First-principles data

potassium strontium lead chloride (K2SrPbCl6) (space group P21/c, monoclinic) by r2SCAN+rVV10 -> DOS-weighted average of E − E_VBM over occupied Cl 3p states -1.51 eV